Compound  Symmetry  Method  Result
LaYIr$_2$P$_2$O$_2$  P4mm, no. 99  r2SCAN meta-GGA  V$_{zz}$ at the Ir nucleus 1.73 ×10²¹ V/m²; EFG asymmetry parameter η at the Ir site 0.11; abs(C$_Q$) for Ir 34.0 MHz; highest zero-field quadrupole resonance frequency of the Ir nuclei 17.1 MHz
Ni$_8$Ir$_2$Zn  C2/m, no. 12  r2SCAN meta-GGA  V$_{zz}$ at the Ir nucleus 2.66 ×10²¹ V/m²; EFG asymmetry parameter η at the Ir site 0.72; abs(C$_Q$) for Ir 52.5 MHz; highest zero-field quadrupole resonance frequency of the Ir nuclei 28.4 MHz
CaZrIr$_2$  P4/mmm, no. 123  r2SCAN meta-GGA  V$_{zz}$ at the Ir nucleus 7.47 ×10²¹ V/m²; EFG asymmetry parameter η at the Ir site 0.00; abs(C$_Q$) for Ir 147 MHz; highest zero-field quadrupole resonance frequency of the Ir nuclei 73.7 MHz
Ca$_3$AuSi$_2$  P2$_1$/c, no. 14  r2SCAN meta-GGA  V$_{zz}$ at the Au nucleus -41.7 ×10²¹ V/m²; EFG asymmetry parameter η at the Au site 0.84; abs(C$_Q$) for Au 552 MHz; highest zero-field quadrupole resonance frequency of the Au nuclei 306 MHz
SrAu  Pnma, no. 62  r2SCAN meta-GGA  V$_{zz}$ at the Au nucleus 12.7 ×10²¹ V/m²; EFG asymmetry parameter η at the Au site 0.67
C10H6Br4Cl2HgN2  P-4b2  r2SCAN+rVV10  V$_{zz}$ at the Hg nucleus -12.6 ×10²¹ V/m²; EFG asymmetry parameter η at the Hg site 0.22; abs(C$_Q$) for Hg 118 MHz; highest zero-field quadrupole resonance frequency of the Hg nuclei 59.4 MHz; EFG asymmetry parameter η at the N site 0.25
Sc$_2$TiAuN  P4/mmm, no. 123  r2SCAN meta-GGA  V$_{zz}$ at the Au nucleus 5.54 ×10²¹ V/m²; EFG asymmetry parameter η at the Au site 0.00; abs(C$_Q$) for Au 73.3 MHz; highest zero-field quadrupole resonance frequency of the Au nuclei 36.7 MHz
EuAuGe  Imm2, no. 44  r2SCAN meta-GGA  V$_{zz}$ at the Au nucleus 38.9 ×10²¹ V/m²; EFG asymmetry parameter η at the Au site 0.12; abs(C$_Q$) for Au 514 MHz; highest zero-field quadrupole resonance frequency of the Au nuclei 258 MHz
Sc$_4$Au$_3$Ge  R$\bar{3}$m, no. 166  r2SCAN meta-GGA  V$_{zz}$ at the Ge nucleus 0.22 ×10²¹ V/m²; abs(C$_Q$) for Ge 1.03 MHz; highest zero-field quadrupole resonance frequency of the Ge nuclei 0.172 MHz
Ba$_2$PdPtIn$_4$  Amm2, no. 38  r2SCAN meta-GGA  V$_{zz}$ at the Pt nucleus 20.4 ×10²¹ V/m²; EFG asymmetry parameter η at the Pt site 0.31
Zr$_2$WPt  P4/mmm, no. 123  r2SCAN meta-GGA  V$_{zz}$ at the Pt nucleus -26.2 ×10²¹ V/m²; EFG asymmetry parameter η at the Pt site 0.00
TiPt2Cu2  C2/m  r2SCAN meta-GGA  V$_{zz}$ at the Pt nucleus -13.1 ×10²¹ V/m²; EFG asymmetry parameter η at the Pt site 0.51
Mg4PtZn3  P4/mmm  r2SCAN meta-GGA  V$_{zz}$ at the Pt nucleus 1.40 ×10²¹ V/m²; EFG asymmetry parameter η at the Pt site 0.00
K$_6$Au$_2$I$_3$Cl  C2/m, no. 12  r2SCAN+rVV10  V$_{zz}$ at the Au nucleus -3.06 ×10²¹ V/m²; EFG asymmetry parameter η at the Au site 0.06; abs(C$_Q$) for Au 40.4 MHz; highest zero-field quadrupole resonance frequency of the Au nuclei 20.2 MHz
Sr2AgAuAs2  P-6m2  r2SCAN+rVV10  V$_{zz}$ at the Au nucleus 44.1 ×10²¹ V/m²; EFG asymmetry parameter η at the Au site 0.00; abs(C$_Q$) for Au 583 MHz; highest zero-field quadrupole resonance frequency of the Au nuclei 291 MHz
Ba3Au2Al7  R-3m  r2SCAN meta-GGA  V$_{zz}$ at the Au nucleus -19.0 ×10²¹ V/m²; EFG asymmetry parameter η at the Au site 0.00; abs(C$_Q$) for Au 251 MHz; highest zero-field quadrupole resonance frequency of the Au nuclei 126 MHz
Ag7SeF5  Cmcm  r2SCAN meta-GGA  V$_{zz}$ at the Se nucleus -7.13 ×10²¹ V/m²; EFG asymmetry parameter η at the Se site 0.31
Ni$_2$PtCu$_2$Zn$_2$  C2/m, no. 12  r2SCAN meta-GGA  V$_{zz}$ at the Pt nucleus -8.75 ×10²¹ V/m²; EFG asymmetry parameter η at the Pt site 0.02
Cs$_2$OsO$_2$F$_4$  I4/mmm, no. 139  r2SCAN meta-GGA  V$_{zz}$ at the Cs nucleus -0.21 ×10²¹ V/m²; abs(C$_Q$) for Cs 0.017 MHz; V$_{zz}$ at the Os nucleus -47.0 ×10²¹ V/m²; EFG asymmetry parameter η at the Os site 0.00
Hf$_2$Cr$_3$Ir  P6$_3$/mmc, no. 194  r2SCAN meta-GGA  V$_{zz}$ at the Hf nucleus 4.16 ×10²¹ V/m²; EFG asymmetry parameter η at the Hf site 0.43; abs(C$_Q$) for Hf 339 MHz; highest zero-field quadrupole resonance frequency of the Hf nuclei 71.3 MHz
Co$_5$Ir  C2/m, no. 12  r2SCAN meta-GGA  V$_{zz}$ at the Ir nucleus 4.25 ×10²¹ V/m²; EFG asymmetry parameter η at the Ir site 0.83; abs(C$_Q$) for Ir 83.9 MHz; highest zero-field quadrupole resonance frequency of the Ir nuclei 46.6 MHz
AuRuTe$_4$  P2/m, no. 10  r2SCAN+rVV10  V$_{zz}$ at the Au nucleus 27.7 ×10²¹ V/m²; EFG asymmetry parameter η at the Au site 0.49; abs(C$_Q$) for Au 367 MHz; highest zero-field quadrupole resonance frequency of the Au nuclei 191 MHz
CaLa2Y  R-3m  r2SCAN meta-GGA  V$_{zz}$ at the Ca nucleus -0.92 ×10²¹ V/m²; EFG asymmetry parameter η at the Ca site 0.38; abs(C$_Q$) for Ca 0.906 MHz; highest zero-field quadrupole resonance frequency of the Ca nuclei 0.191 MHz; V$_{zz}$ at the La nucleus -2.20 ×10²¹ V/m²; EFG asymmetry parameter η at the La site 0.01
MnPdAu$_2$  P4/mmm, no. 123  r2SCAN meta-GGA  V$_{zz}$ at the Au nucleus -9.42 ×10²¹ V/m²; EFG asymmetry parameter η at the Au site 0.97; abs(C$_Q$) for Au 125 MHz; highest zero-field quadrupole resonance frequency of the Au nuclei 71.5 MHz
AgIrCl6  C2  r2SCAN+rVV10  V$_{zz}$ at the Ag nucleus 1.15 ×10²¹ V/m²; V$_{zz}$ at the Ir nucleus 3.00 ×10²¹ V/m²; EFG asymmetry parameter η at the Ir site 0.56; abs(C$_Q$) for Ir 59.2 MHz; highest zero-field quadrupole resonance frequency of the Ir nuclei 31.1 MHz
Ca$_2$CoIrO$_6$  P2$_1$/c, no. 14  r2SCAN+U  V$_{zz}$ at the Ir nucleus 2.31 ×10²¹ V/m²; EFG asymmetry parameter η at the Ir site 0.42; abs(C$_Q$) for Ir 45.5 MHz; highest zero-field quadrupole resonance frequency of the Ir nuclei 23.4 MHz
IrIn$_8$Bi$_2$  P$\bar{1}$, no. 2  r2SCAN meta-GGA  V$_{zz}$ at the Ir nucleus 5.15 ×10²¹ V/m²; EFG asymmetry parameter η at the Ir site 0.31; abs(C$_Q$) for Ir 102 MHz; highest zero-field quadrupole resonance frequency of the Ir nuclei 51.6 MHz
Mg8RuIr2  Immm  r2SCAN meta-GGA  V$_{zz}$ at the Ir nucleus -16.7 ×10²¹ V/m²; EFG asymmetry parameter η at the Ir site 0.38
AuRhSe$_2$  R$\bar{3}$m, no. 166  r2SCAN meta-GGA  V$_{zz}$ at the Au nucleus -41.8 ×10²¹ V/m²; EFG asymmetry parameter η at the Au site 0.00; abs(C$_Q$) for Au 552 MHz; highest zero-field quadrupole resonance frequency of the Au nuclei 276 MHz
Rh$_2$AuSi$_4$  R$\bar{3}$m, no. 166  r2SCAN meta-GGA  V$_{zz}$ at the Au nucleus -29.2 ×10²¹ V/m²; EFG asymmetry parameter η at the Au site 0.00; abs(C$_Q$) for Au 386 MHz; highest zero-field quadrupole resonance frequency of the Au nuclei 193 MHz
Li$_{15}$Au$_4$  I$\bar{4}$3d, no. 220  r2SCAN meta-GGA  V$_{zz}$ at the Au nucleus -2.56 ×10²¹ V/m²; EFG asymmetry parameter η at the Au site 0.00; abs(C$_Q$) for Au 33.9 MHz; highest zero-field quadrupole resonance frequency of the Au nuclei 17.0 MHz
PtAu2F8  P21/c  r2SCAN meta-GGA  V$_{zz}$ at the Au nucleus -22.6 ×10²¹ V/m²; EFG asymmetry parameter η at the Au site 0.16; abs(C$_Q$) for Au 299 MHz; highest zero-field quadrupole resonance frequency of the Au nuclei 150 MHz